{"formula": "orthorhombic HfSn2SiO8", "sg": "Imm2", "xc": "PET-MAD-S 1.6 (machine-learned potential)", "G_VRH [GPa]": 109.7, "E_Hill [GPa]": 282.7, "isotropic Poisson ratio (VRH)": 0.289, "aggregate compressional wave velocity VP [km/s]": 7.189, "polycrystalline transverse sound velocity [km/s]": 3.917, "Debye characteristic temperature from elastic data [K]": 583.6}
{"formula": "orthorhombic Al3Ga2Sb5", "sg": "Imm2", "xc": "PET-OMAD-S (machine-learned potential)", "G_VRH [GPa]": 27.98, "E_Hill [GPa]": 70.26, "isotropic Poisson ratio (VRH)": 0.256, "empirically predicted hardness HV [GPa]": 4.224, "aggregate compressional wave velocity VP [km/s]": 4.229, "polycrystalline transverse sound velocity [km/s]": 2.423}
{"formula": "tetragonal Sr2SF2", "sg": "I4/mmm", "xc": "SevenNet-l3i5+D3(BJ) (machine-learned potential)", "G_VRH [GPa]": 21.18, "E_Hill [GPa]": 56.70, "elastic tensor component C11 [GPa]": 118.2, "elastic tensor component C12 [GPa]": 24.03, "elastic tensor component C13 [GPa]": 29.76, "elastic tensor component C33 [GPa]": 123.0}
{"formula": "orthorhombic AlCuHf2", "sg": "Amm2", "xc": "PET-OMAD-S (machine-learned potential)", "G_VRH [GPa]": 63.45, "E_Hill [GPa]": 160.6, "isotropic Poisson ratio (VRH)": 0.266, "aggregate compressional wave velocity VP [km/s]": 4.344, "polycrystalline transverse sound velocity [km/s]": 2.454, "Debye characteristic temperature from elastic data [K]": 312.2}
{"formula": "hexagonal PbMn3", "sg": "P63/mmc", "xc": "r2SCAN", "remark": "doubtful", "G_VRH [GPa]": 39.91, "E_Hill [GPa]": 98.26, "elastic tensor component C11 [GPa]": 97.84, "elastic tensor component C12 [GPa]": 33.53, "elastic tensor component C13 [GPa]": 40.04, "elastic tensor component C33 [GPa]": 132.5}
{"formula": "monoclinic Sc2LuS4", "sg": "C2/m", "xc": "SevenNet-l3i5 (machine-learned potential)", "G_VRH [GPa]": 33.49, "E_Hill [GPa]": 84.26, "maximum zone-centre phonon frequency ω_max of the modelled cell [cm^-1]": 333.9, "mixing enthalpy with respect to C2/m Sc3S4 and C2/m Lu3S4 [meV per atom]": -0.430, "isotropic Poisson ratio (VRH)": 0.258, "aggregate compressional wave velocity VP [km/s]": 4.846}
{"formula": "A15 tungsten", "xc": "PBEsol", "G_VRH [GPa]": 145.2, "E_Hill [GPa]": 378.6, "elastic tensor component C11 [GPa]": 639.0, "elastic tensor component C12 [GPa]": 162.2, "elastic tensor component C44 [GPa]": 103.0, "isotropic Poisson ratio (VRH)": 0.303, "expt.": "W (Im-3m): shear modulus 150 GPa, Poisson's ratio 0.28 (bulk); W (bcc, Im-3m): Young's modulus 400 GPa"}
{"formula": "CaBi2O6", "sg": "P-31m", "xc": "PBEsol", "G_VRH [GPa]": 40.39, "E_Hill [GPa]": 104.9, "elastic tensor component C11 [GPa]": 188.0, "elastic tensor component C12 [GPa]": 98.46, "elastic tensor component C13 [GPa]": 52.62}
{"formula": "monoclinic MgAs4", "sg": "P21/c", "xc": "BEEF-vdW", "G_VRH [GPa]": 26.27, "E_Hill [GPa]": 65.56, "maximum zone-centre phonon frequency ω_max of the modelled cell [cm^-1]": 269.7, "isotropic Poisson ratio (VRH)": 0.248, "aggregate compressional wave velocity VP [km/s]": 4.215, "polycrystalline transverse sound velocity [km/s]": 2.441}
{"formula": "rhombohedral SnAu2Sb", "sg": "R-3m", "xc": "MACE-MPA-0 (machine-learned potential)", "G_VRH [GPa]": 10.71, "E_Hill [GPa]": 30.44, "elastic tensor component C11 [GPa]": 82.33, "elastic tensor component C12 [GPa]": 51.74, "elastic tensor component C13 [GPa]": 62.11, "elastic tensor component C33 [GPa]": 65.74}
{"formula": "tetragonal ZnRh4Ge2", "sg": "P4/mmm", "xc": "PET-OMat-S (machine-learned potential)", "G_VRH [GPa]": 83.79, "E_Hill [GPa]": 218.1, "elastic tensor component C11 [GPa]": 291.9, "elastic tensor component C12 [GPa]": 136.2, "elastic tensor component C13 [GPa]": 116.0, "elastic tensor component C33 [GPa]": 330.6}
{"formula": "rhombohedral Zn3Cd2S3Te2", "sg": "R3m", "xc": "PET-OMAD-S (machine-learned potential)", "G_VRH [GPa]": 20.55, "E_Hill [GPa]": 54.83, "elastic tensor component C11 [GPa]": 79.71, "elastic tensor component C12 [GPa]": 41.85, "elastic tensor component C13 [GPa]": 36.56, "elastic tensor component C33 [GPa]": 108.4}
{"formula": "Cu2GaGe3", "sg": "P-4m2", "xc": "MACE-MPA-0 (machine-learned potential)", "G_VRH [GPa]": 10.47, "E_Hill [GPa]": 29.84, "elastic tensor component C11 [GPa]": 80.47, "elastic tensor component C12 [GPa]": 65.87, "elastic tensor component C13 [GPa]": 53.33, "elastic tensor component C33 [GPa]": 91.36}
{"formula": "tetragonal NiAg2Sr2O2Se2", "sg": "I4/mmm", "xc": "PET-OMat-S (machine-learned potential)", "G_VRH [GPa]": 33.93, "E_Hill [GPa]": 87.10, "elastic tensor component C11 [GPa]": 126.2, "elastic tensor component C12 [GPa]": 66.76, "elastic tensor component C13 [GPa]": 44.01, "elastic tensor component C33 [GPa]": 74.61}
{"formula": "tetragonal LuSi2TaO8", "sg": "I-4", "xc": "PET-OMAD-S (machine-learned potential)", "G_VRH [GPa]": 99.67, "E_Hill [GPa]": 259.1, "elastic tensor component C11 [GPa]": 424.8, "elastic tensor component C12 [GPa]": 183.1, "elastic tensor component C13 [GPa]": 128.1, "elastic tensor component C33 [GPa]": 275.5}
{"formula": "tetragonal AuPdPtHf", "sg": "I-4m2", "xc": "PET-OMAD-S (machine-learned potential)", "G_VRH [GPa]": 80.72, "E_Hill [GPa]": 213.2, "elastic tensor component C11 [GPa]": 259.2, "elastic tensor component C12 [GPa]": 165.5, "elastic tensor component C13 [GPa]": 161.2, "elastic tensor component C33 [GPa]": 290.6}
{"formula": "ScAgZrS4", "sg": "Imma", "xc": "PET-OMAD-S (machine-learned potential)", "G_VRH [GPa]": 24.52, "E_Hill [GPa]": 66.51, "isotropic Poisson ratio (VRH)": 0.356, "aggregate compressional wave velocity VP [km/s]": 5.139, "polycrystalline transverse sound velocity [km/s]": 2.429, "Debye characteristic temperature from elastic data [K]": 293.8}
{"formula": "trigonal Zn2Sc", "sg": "P-3m1", "xc": "PET-OMAD-S (machine-learned potential)", "G_VRH [GPa]": 34.31, "E_Hill [GPa]": 90.30, "elastic tensor component C11 [GPa]": 135.1, "elastic tensor component C12 [GPa]": 66.17, "elastic tensor component C13 [GPa]": 42.76, "elastic tensor component C33 [GPa]": 162.0}
{"formula": "tetragonal Nb2TiCN2", "sg": "I4/mmm", "xc": "MACE-MPA-0 (machine-learned potential)", "G_VRH [GPa]": 95.82, "E_Hill [GPa]": 258.5, "elastic tensor component C11 [GPa]": 476.3, "elastic tensor component C12 [GPa]": 297.4, "elastic tensor component C13 [GPa]": 147.1, "elastic tensor component C33 [GPa]": 456.2}
{"formula": "Cd8SeTe7", "sg": "P-4m2", "xc": "Stillinger-Weber (force field)", "G_VRH [GPa]": 20.95, "E_Hill [GPa]": 54.20, "elastic tensor component C11 [GPa]": 73.89, "elastic tensor component C12 [GPa]": 24.71, "elastic tensor component C13 [GPa]": 32.91, "elastic tensor component C33 [GPa]": 65.74}
{"formula": "tetragonal AuRh2Zr", "sg": "P4/mmm", "xc": "PET-OMat-S (machine-learned potential)", "G_VRH [GPa]": 90.59, "E_Hill [GPa]": 233.8, "elastic tensor component C11 [GPa]": 270.9, "elastic tensor component C12 [GPa]": 143.2, "elastic tensor component C13 [GPa]": 141.8, "elastic tensor component C33 [GPa]": 275.2}
{"formula": "cubic InIr7", "sg": "Fm-3m", "xc": "PET-OMat-S (machine-learned potential)", "G_VRH [GPa]": 157.2, "E_Hill [GPa]": 399.4, "elastic tensor component C11 [GPa]": 440.6, "elastic tensor component C12 [GPa]": 214.5, "elastic tensor component C44 [GPa]": 196.1, "isotropic Poisson ratio (VRH)": 0.270}
{"formula": "orthorhombic InRbBr3", "sg": "Imm2", "xc": "PBEsol", "G_VRH [GPa]": 2.94, "E_Hill [GPa]": 7.58, "maximum zone-centre phonon frequency ω_max of the modelled cell [cm^-1]": 226.7, "isotropic Poisson ratio (VRH)": 0.291, "aggregate compressional wave velocity VP [km/s]": 1.658, "polycrystalline transverse sound velocity [km/s]": 0.900}
{"formula": "monoclinic La2Sr2O2Te3", "sg": "C2/m", "xc": "SevenNet-l3i5 (machine-learned potential)", "G_VRH [GPa]": 14.49, "E_Hill [GPa]": 38.48, "isotropic Poisson ratio (VRH)": 0.328, "aggregate compressional wave velocity VP [km/s]": 3.256, "polycrystalline transverse sound velocity [km/s]": 1.649, "Debye characteristic temperature from elastic data [K]": 177.0}
{"formula": "orthorhombic lanthanum monogermanide", "sg": "Pnma", "xc": "PET-OMAD-S (machine-learned potential)", "G_VRH [GPa]": 26.63, "E_Hill [GPa]": 69.88, "isotropic Poisson ratio (VRH)": 0.312, "aggregate compressional wave velocity VP [km/s]": 3.802, "polycrystalline transverse sound velocity [km/s]": 1.988, "Debye characteristic temperature from elastic data [K]": 223.3}
{"formula": "rhombohedral Hg4S3Te", "sg": "R3m", "xc": "PBEsol", "G_VRH [GPa]": 13.97, "E_Hill [GPa]": 38.55, "elastic tensor component C11 [GPa]": 77.13, "elastic tensor component C12 [GPa]": 43.22, "elastic tensor component C13 [GPa]": 38.20, "elastic tensor component C33 [GPa]": 86.55}
{"formula": "trigonal Al8Sc3Ba", "sg": "P3m1", "xc": "PET-OMat-S (machine-learned potential)", "G_VRH [GPa]": 45.15, "E_Hill [GPa]": 109.9, "elastic tensor component C11 [GPa]": 139.0, "elastic tensor component C12 [GPa]": 37.38, "elastic tensor component C13 [GPa]": 40.06, "elastic tensor component C33 [GPa]": 84.18}
{"formula": "monoclinic CdPb2SeSTe", "sg": "Cm", "xc": "PBEsol", "G_VRH [GPa]": 21.80, "E_Hill [GPa]": 57.98, "maximum zone-centre phonon frequency ω_max of the modelled cell [cm^-1]": 203.3, "mixing enthalpy with respect to P3m1 Pb2CdSe2Te and P3m1 Pb2CdS2Te [meV per atom]": 3.473, "isotropic Poisson ratio (VRH)": 0.330, "aggregate compressional wave velocity VP [km/s]": 3.303}
{"formula": "rhombohedral Hg5SSeTe3", "sg": "R3m", "xc": "Stillinger-Weber (force field)", "G_VRH [GPa]": 16.13, "E_Hill [GPa]": 43.50, "elastic tensor component C11 [GPa]": 71.18, "elastic tensor component C12 [GPa]": 37.53, "elastic tensor component C13 [GPa]": 34.61, "elastic tensor component C33 [GPa]": 74.74}
{"formula": "Hg3S2Se", "sg": "Imm2", "xc": "PBEsol", "G_VRH [GPa]": 15.21, "E_Hill [GPa]": 41.90, "isotropic Poisson ratio (VRH)": 0.378, "aggregate compressional wave velocity VP [km/s]": 3.152, "polycrystalline transverse sound velocity [km/s]": 1.397, "Debye characteristic temperature from elastic data [K]": 157.5}
{"formula": "monoclinic Be4Li2NaKSb3P", "sg": "Cm", "xc": "r2SCAN", "G_VRH [GPa]": 26.85, "E_Hill [GPa]": 65.71, "maximum zone-centre phonon frequency ω_max of the modelled cell [cm^-1]": 583.3, "isotropic Poisson ratio (VRH)": 0.224, "aggregate compressional wave velocity VP [km/s]": 4.643, "polycrystalline transverse sound velocity [km/s]": 2.770}
{"formula": "tetragonal Ga2AgLiS4", "sg": "I-4", "xc": "PET-MAD-S 1.6 (machine-learned potential)", "G_VRH [GPa]": 20.98, "E_Hill [GPa]": 55.63, "elastic tensor component C11 [GPa]": 72.66, "elastic tensor component C12 [GPa]": 41.66, "elastic tensor component C13 [GPa]": 45.57, "elastic tensor component C33 [GPa]": 67.99}